Simulation summary

Formula & System & Method & Remark & Result \\
\hline
clean Ru(0001) & H2O adsorbed on a full inhibitor layer of methoxytrimethylsilane (bound by SiMe3(OMe) → SiC4H11O* + ½ H2; 2.5 per nm²), A = 1.57 nm², P = 10 Pa & transition-state theory on rev-vdW-DF2//r2SCAN+rVV10 & r2SCAN+rVV10 missed its lab check on layers' densities and losses; includes a rearrangement of the surface; some of the layer's molecules broke further as it was packed & lg θ$_{eq}$ for molecular adsorption at 250 °C, with no reactions considered -9.8 \\
a-SiO$_2$ with a surface OH coverage of 4.1 per nm² & (cyclopentadienyl)tris(dimethylamido)hafnium adsorbed on a full inhibitor layer of butyl(dimethylamino)dimethylsilane (bound by SiMe2(nBu)(NMe2) + H* → SiC6H15* + C2H7N; 2.1 per nm²), less one molecule per cell,, A = 1.45 nm², P = 10 Pa & transition-state theory on HSE06-D3(BJ)//r2SCAN+rVV10 & not checked against measurements; one patch of a glass that a learned potential made; the slab has a lower form; with estimated vibrations & lg θ$_{eq}$ for molecular adsorption at 250 °C, with no reactions considered -5.5 \\
clean W(110) & tetraisopropoxohafnium adsorbed on a full inhibitor layer of acetylacetone (enol) (bound by Hacac → C5H7O2* + ½ H2; 2.7 per nm²), A = 1.48 nm², P = 10 Pa & transition-state theory on rev-vdW-DF2//r2SCAN+rVV10 & not checked against measurements; with estimated vibrations & lg θ$_{eq}$ for molecular adsorption at 250 °C, with no reactions considered -9.6 \\
a-Al$_2$O$_3$ with a surface OH coverage of 7.2 per nm² & W(CO)6 adsorbed on a full inhibitor layer of aniline (bound by aniline + OH* → C6H6N* + H2O; 4.5 per nm²), less one molecule per cell,, A = 1.11 nm², P = 10 Pa & transition-state theory on rev-vdW-DF2//r2SCAN+rVV10 & not checked against measurements; one patch of a glass that a learned potential made; the slab has a lower form; with estimated vibrations & lg θ$_{eq}$ for molecular adsorption at 250 °C, with no reactions considered -9.5 \\
a-TiO$_2$ with a surface OH coverage of 4.1 per nm² & MoF6 adsorbed, A = 1.46 nm², P = 10 Pa & transition-state theory on optB88-vdW//r2SCAN+rVV10 & not checked against measurements; one patch of a glass that a learned potential made & lg θ$_{eq}$ for molecular adsorption at 250 °C, with no reactions considered -7.7 \\
bare (100) face of TiN & tricarbonyl(trimethylenemethane)ruthenium adsorbed on a full inhibitor layer of methanethiol (bound by MeSH → CH3S* + ½ H2; 6.2 per nm²), less one molecule per cell,, A = 1.78 nm², P = 10 Pa & transition-state theory on r2SCAN+rVV10 & not checked against measurements; with estimated vibrations & lg θ$_{eq}$ for molecular adsorption at 250 °C, with no reactions considered -11.1 \\
a-HfO$_2$ with a surface OH coverage of 6.7 per nm² & MoCl5 adsorbed on a full inhibitor layer of 3-hexyne (bound by hexyne + H* → C6H11*; 2.5 per nm²), A = 1.19 nm², P = 10 Pa & transition-state theory on rev-vdW-DF2//r2SCAN+rVV10 & not checked against measurements; one patch of a glass that a learned potential made; the adsorbed precursor is ionized, so this holds only at about one per cell; with estimated vibrations & lg θ$_{eq}$ for molecular adsorption at 400 °C, with no reactions considered -8.4 \\
a-MoO$_3$ surface (4.1 OH nm⁻²) representing the native oxide of molybdenum & (cyclopentadienyl)trimethoxohafnium adsorbed, A = 1.46 nm², P = 10 Pa & transition-state theory on optB88-vdW//r2SCAN+rVV10 & not checked against measurements; includes a rearrangement of the surface; one patch of a glass that a learned potential made & lg θ$_{eq}$ for molecular adsorption at 250 °C, with no reactions considered -0.1 \\
a-Si$_3$N$_4$ with 4.3 NH$_2$/nm² and 4.3 NH/nm² & MoCl5 adsorbed on a full inhibitor layer of pivalic acid (bound by tBuCOOH + NH2* → C5H9O2* + NH3; 3.4 per nm²), A = 1.16 nm², P = 10 Pa & transition-state theory on optB88-vdW//r2SCAN+rVV10 & not checked against measurements; one patch of a glass that a learned potential made; the slab has a lower form; with estimated vibrations & lg θ$_{eq}$ for molecular adsorption at 400 °C, with no reactions considered -8.3 \\
clean Mo(110) & tricarbonyl(cycloheptatriene)molybdenum adsorbed on a full inhibitor layer of trimethoxy(propyl)silane (bound by Si(nPr)(OMe)3 → SiC5H13O2* + CH2O* + ½ H2; 2.0 per nm²), less one molecule per cell,, A = 1.54 nm², P = 10 Pa & transition-state theory on r2SCAN+rVV10 & not checked against measurements; a structure isn't fully relaxed; with estimated vibrations & lg θ$_{eq}$ for molecular adsorption at 250 °C, with no reactions considered 0.0 \\
Si(100)-(2×1):H with one H per dimer atom & tetrakis(ethylmethylamido)hafnium adsorbed, A = 1.18 nm², P = 10 Pa & transition-state theory on ωB97M-V//r2SCAN+rVV10 & not checked against measurements & lg θ$_{eq}$ for molecular adsorption at 250 °C, with no reactions considered -6.9 \\
bare Cu(111) & hexanethiol adsorbed, 0.88 nm² cell, gas at 10 Pa & transition-state theory on r2SCAN+rVV10 & crowded by its periodic images & lg θ$_{eq}$ for molecular adsorption at 250 °C, with no reactions considered -1.0 \\